First-principles data

amorphous In-Ga-Zn-O (In:Ga:Zn = 3:1:2), In atom (bonded to 6 O at 2.12 to 2.25 Å), no defects, quench #5 by r2SCAN with semicore states (remark: such values missed their lab check, which had only other elements; a learned potential made the glass) -> ¹¹⁵In NQCC (C_Q) -184 MHz